Computed values

We ran rev-vdW-DF2 on r²SCAN+rVV10 geometries on the reaction Ti-O + CH3OH → Ti-OCH3 + H-O of one molecule with one Ti-O bond in non-crystalline TiO2 (for one 1.93 Å Ti–O bond selected for low product energy, attacked Ti coordinated by 5 O, leaving O by 2 Ti, Ti–O–Ti angle 155°) (remark: the same calculation in r2SCAN+rVV10 missed its lab check on reaction energies; a learned potential made the glass; other bonds change too; the search is unsure in glasses with a metal; the attacked bond doesn't fully break; includes a lasting rearrangement of the glass) and found that its ΔrE relative to the infinitely separated molecule and glass, negative if exoergic is 0.04 eV.
We ran r²SCAN+rVV10//rev-vdW-DF2 on Al(C2H5)3(ads) on Al3Ta(110) (Al-term., 8.6 CH3O/nm² preadsorbed) (A = 1.4 nm²) (remark: the same calculation in rev-vdW-DF2 missed its lab check on clean surfaces; the layer has a lower arrangement that the search missed) and found that its adsorption energy, with more negative values meaning stronger binding is -0.68 eV.
When the band of the bend of CH bonded to two C and Hf (the 4th highest in wavenumber of 5 such; 2 modes per cell) at the reacting site before the step O-Hf(C5H5)(OH)2* + H2O → O-Hf(OH)3* + CpH (earlier: HfCp(NMe2)3 binds at O-H and loses NMe2 as HNMe2, then H2O replaces the grafted group's NMe2 with OH, releasing HNMe2 (twice)) on SiO2(101) (α-cristobalite, 4.9 single silanols/nm²) (simulation cell of 1.6 nm²) is calculated with DFT-PBEsol (remark: not checked against measurements), the IR intensity per cell with the field normal to the surface is 1.0 km/mol.
When Si–O bond cleavage by aqueous H2F3⁻ in the low-k organosilicate cluster model Si(OSiH3)(CH3)2-OSiH3 (microsolvated by 3 extra waters, 1 mol/L etchant, associative route, not the most favorable path found) is calculated with ωB97M-V/SMD//B3LYP-D4 (remark: this method missed its lab check), the free energy of activation ΔG_act (25 °C, max. rise from reactants or any prior minimum) is 75.3 kJ mol⁻¹.
When a silicon vacancy close to the Si(001)/HfSiO4 interface (depth 4.6 Å into Si measured from interface 1, the upper Si(001) face facing HfSiO4, site bonded to 4 Si, Fermi energy at the Si VBM, μ_Si referenced to Si) is calculated with HISS (remark: one site in one model; a nearby site is lower; a lower state of another sort isn't counted; not checked against measurements), the ΔEf, charge state +2 is 3.65 eV, the ΔEf, charge state 0 is 3.86 eV and the ΔEf, charge state -2 is 6.27 eV.
When a C atom (in C4H9S; bonded to 2 H and 2 C; one of 2 alike) of reacted BuSH (split into C4H9S (on Ru) and H (on Ru)) on bare RuAl(110) (coverage 1.00 per nm²) is calculated with PBEsol ΔSCF on r²SCAN+rVV10 geometries (remark: not checked against measurements; other products may be lower), the core-level C 1s binding-energy shift (relative to C bonded to 2 H and 2 C in gaseous BuSH, the lower in binding energy of 2 such, after adding the adsorbate-free surface's work function) is -1.22 eV.
We ran ωB97X-D3(BJ) on the association complex formed by InF3 and Ga(CH3)3 in the gas phase before they exchange ligands to yield In(CH3)F2 and Ga(CH3)2F (singlet state) and found that its In-F bond length (bond that breaks during the reaction) is 1.95 Å, its MBO(In–F) for the bond broken during the reaction is 0.82, its Ga-C bond length (bond that breaks during the reaction) is 2.02 Å, its MBO(Ga–C) for the bond broken during the reaction is 0.85, its distance between the In and C atoms that become bonded in the reaction is 2.47 Å and its bond order (Mayer) of the In–C bond formed on going from reactants to products is 0.40.
We ran PBEsol + harmonic transition-state theory on rescaled r²SCAN geometries and vibrations on oxygen interstitial migration in titanium tantalum nitride TiTaN2 (I41/amd) (O kicks out N and occupies its site en route, parallel to [001], the direction of fastest transport) (remark: not checked against measurements; the real crystal is probably full of vacancies, unlike this ideal one; one saddle of the network is mostly a move of host atoms, with an assumed prefactor; most of the impurity would be trapped at vacancies, so a measured diffusivity would be lower) and found that its log₁₀[D(100 °C)/(m² s⁻¹)] is -27.5, its log₁₀[D(400 °C)/(m² s⁻¹)] is -18.0, its log₁₀[D(800 °C)/(m² s⁻¹)] is -13.7, its diffusion Ea (local Arrhenius slope, 400 °C) is 1.57 eV and its log10 of the diffusion pre-exponential factor D0 (m²/s) at 400 °C is -6.3.